First-principles data

formula & space group & case & measured & theory & computed band gap [eV] \\
\hline
wurtzite CdS & - & (10$\bar{1}$0) facet, 3.6 Å thick film & bulk CdS (P63mc): band gap 2.45 eV (298 K) & HSE06@PBE & 2.9 \\
MgZn2CdO4 & Pm & - & - & GGA-PBEsol & 0.6 \\
AgAlSSe & Cc & (010) facet, 8.3 Å thick film & - & PBE0@PBE & 3.5 \\
TiTaNbC$_{3}$ & I4mm & - & - & r²SCAN & 0.0 \\
α-cristobalite SiO$_{2}$ & P4$_{1}$2$_{1}$2 & (001) facet, 7.0 Å thick film & bulk SiO2 (phase not stated): band gap 8.6 eV & HSE06@PBE & 5.5 \\
Al$_{2}$CO & R3m & - & - & HSE06 & 0.3 \\
PtAl & - & (001) surface slab, thickness ≈ 7 Å & - & LDA & 0.0 \\
AlBN$_{2}$ & Cm & - & - & PBE0@PBE & 6.3 \\
tetragonal SiS$_{2}$ & I$\bar{4}$2d & (110) facet, 8.0 Å thick film & - & HSE06@PBE & 3.5 \\
BiSbTe$_{3}$ & P2/m & 2D sheet, 1 ML & - & LDA & 0.8 \\
Sn3Si2GeO12 & P1 & - & - & r²SCAN+D3(BJ) & 3.0 \\
Zr$_{2}$Pt$_{2}$Si$_{3}$Ge & Pmm2 & - & - & LDA & 0.0 \\
Na$_{2}$LiSc$_{3}$N$_{3}$Cl$_{3}$ & Cm & - & - & HSE06 & 4.7 \\
SnSiGe$_{4}$N$_{8}$ & C2/m & - & - & HSE06@PBE & 2.7 \\
Ti2VCN2 & P3m1 & - & - & r²SCAN & 0.0 \\
Rh & - & (110) surface slab, t ≈ 8 Å, outermost Rh atoms replaced with Cu & - & LDA & 0.0 \\